DFT results

| Compound | Symmetry | Case | Functional | Remark | Result |
|---|---|---|---|---|---|
| Heusler TiCu2Al | - | - | LDA | - | density of states within about 0.4 eV of the Fermi level 0.472 states/eV per atom |
| (101) tetragonal MgHf4In5 surface | P4/mmm | 9.2 Å slab | PET-OMAD-S (machine-learned potential) | - | surface energy 1.41 J/m2 |
| D019 WCo3 | - | gallium-on-cobalt substitution, 5.56% Ga doping | r2SCAN | - | density of states within about 0.4 eV of the Fermi level 0.628 states/eV per atom; spin polarisation near the Fermi level 5.58 %; net spin moment of the cell 8.258 μB; largest spin moment on one atom 0.974 μB |
| orthorhombic AuAg5In2 | Pbam | neutral antisite indium on the silver sublattice (site 2 of 3), pure-element reservoirs, 32-atom supercell | PBEsol | - | defect formation energy 0.32 eV |
| Ga7P6As | R3m | Si substituting for Ga (site 6 of 7), 1 in 21 | r2SCAN+rVV10 | - | substitution energy 1.79 eV |
| cubic Mg4Te3SO16 | P-43m | - | HSE06 | - | median energy of the optical transitions 11.75 eV |
| Ir3Cu2 | R-3m | (10-11) surface, 6.9 Å film | BLYP | - | work function 4.52 eV |
| MgCdSTe | Pmc21 | - | HSE06 | - | volume 28.9 Å³/atom |
| RuPtP | - | (110) film, about 8 Å thick, with Ir for the outermost Pt | HSE06 | - | work function 4.95 eV |
| Rh2Co5Ni | R3m | - | SevenNet-0 (machine-learned potential) | - | shear modulus (Hill average) 69.52 GPa; Young's modulus (Hill average) 190.6 GPa; elastic constant C11 370.2 GPa; elastic constant C12 191.6 GPa; elastic constant C13 166.8 GPa; elastic constant C33 416.6 GPa |
| orthorhombic Pt2NiCu5 | Pmmm | neutral copper vacancy (site 3 of 4), pure-element reservoirs, 32-atom supercell | MACE-MPA-0 (machine-learned potential) | - | defect formation energy 1.22 eV |
| monoclinic ordered Hf0.75Ti0.25SSe | Cm | freestanding sheet, 2 ML | LDA | doubtful: the gap is so narrow that the bands may be crossed or inverted | calculated band gap 0.13 eV |
| trigonal YGaGe | P3m1 | - | PBEsol | - | volume 20.3 Å³/atom |
| triclinic AgGaBr2I2 | P1 | neutral helium in an interstitial position, pure-element reservoirs, 30-atom supercell | HSE06 | doubtful: it includes the strain energy of another functional's geometry | defect formation energy 0.20 eV |
| orthorhombic ScAgZrSe4 | Imma | tellurium-on-selenium substitution (next to 1 Ag, 2 Sc and 1 Zr), site fraction 1/32 | r2SCAN | - | calculated widest gap near the Fermi level 0.491 eV; calculated gap between filled and empty levels 0.491 eV |
| rhombohedral In6GaN7 | R-3 | neutral indium vacancy, pure-element reservoirs, 28-atom supercell | PBEsol+D3(BJ) | doubtful: it includes the strain energy of another functional's geometry | defect formation energy 4.20 eV |
| monoclinic Nb2V2N5 | Cm | - | r2SCAN | - | energy of formation -1.20 eV/atom |
| tetragonal HfInN2 | P4/nmm | - | BEEF-vdW | - | density of states within about 0.4 eV of the Fermi level 0.185 states/eV per atom |
| Nb2RhAl3 | P63/mmc | - | r2SCAN | - | density of states within about 0.4 eV of the Fermi level 0.566 states/eV per atom |
| tetragonal Cr8N | P42/mnm | neutral nitrogen vacancy, supercell size: 36 atoms | r2SCAN | doubtful: the cells may be in different spin or electronic states, so their differences needn't come from the stated change | density of states within about 0.4 eV of the Fermi level 0.366 states/eV per atom |
| tetragonal CdSb2 | I4122 | silicon-on-antimony substitution, site fraction 1/16 | r2SCAN | - | substitution energy 1.42 eV |
| (100) orthorhombic ordered AlP0.4As0.2Sb0.4 surface | Imm2 | 6.1 Å slab | r2SCAN | - | calculated smallest direct gap 0.594 eV |
| (001) monoclinic AgNiO2 surface | C2/c | 9.9 Å slab | r2SCAN | - | mean distance to the nearest neighbour 1.927 Å; distance between the film's outermost nuclei 8.115 Å; shortest distance between two atoms 1.851 Å |
| TaMn2Ge | Fm-3m | (110) surface, 8.3 Å film | r2SCAN | - | net moment 1.39 μB/atom |